With r2SCAN, we obtain for an O atom (bonded to 1 In and 2 Ga; 3.40 Å from the defect) at an O vacancy (charge +2; the missing O was bonded to 2 Ga and 1 Zn; nearest metals Ga at 2.5 Å, Ga at 2.9 Å, Zn at 3.0 Å, Ga at 3.6 Å and In at 3.8 Å) in underdense amorphous InGaZnO4 of density 4.75 g/cm³ (remark: not checked against measurements; a learned potential made the glass; without the cell's charged background, about 0.2 eV higher per unit of positive charge; with the core hole its sign may differ) an initial-state O 1s binding-energy shift (relative to its element's mean in the defect-free film) of 0.53 eV and an initial-state O 1s binding-energy shift (relative to the same atom without the defect) of 0.64 eV.
Calculations on an O atom (bonded to 2 Ga and 2 Zn; 3.59 Å from the defect) at an O vacancy holding two H (charge +2; as one H on metal and a hydroxyl; the missing O was bonded to 2 Ga and 2 Zn; nearest metals Ga at 1.8 Å, Zn at 2.6 Å, Zn at 2.9 Å, Ga at 3.0 Å and Zn at 3.1 Å) in amorphous gallium-zinc oxide (1:1 Ga:Zn) with r2SCAN (remark: not checked against measurements; a learned potential made the glass; without the cell's charged background, about 0.2 eV higher per unit of positive charge; with the core hole its sign may differ) yield an initial-state O 1s binding-energy shift (relative to its element's mean in the defect-free film) of 0.37 eV and an initial-state O 1s binding-energy shift (relative to the same atom without the defect) of 0.27 eV.
With r2SCAN, we obtain for an O atom (bonded to 3 Ga; 2.94 Å from the defect) at an O vacancy holding two H (charge +2; as one H on metal and a hydroxyl; the missing O was bonded to 3 Ga; nearest metals Ga at 1.8 Å, Ga at 1.9 Å, Ga at 2.2 Å, Ga at 2.8 Å and Ga at 2.9 Å) in amorphous Ga2O3 (remark: not checked against measurements; a learned potential made the glass; without the cell's charged background, about 0.2 eV higher per unit of positive charge; with the core hole its sign may differ) an initial-state O 1s binding-energy shift (relative to its element's mean in the defect-free film) of 0.02 eV and an initial-state O 1s binding-energy shift (relative to the same atom without the defect) of 0.18 eV.
Calculations on an O atom (neighbours Ga at 1.82 Å (which has 4 O), Ga at 1.83 Å (4 O), Zn at 1.97 Å (4 O)) in amorphous In-Ga-Zn oxide (In:Ga:Zn = 1:3:2) (defect-free, quenched sample 5) with r2SCAN (remark: not checked against measurements; a learned potential made the glass) yield an initial-state O 1s binding-energy shift (relative to its element's mean in the defect-free film) of 0.10 eV.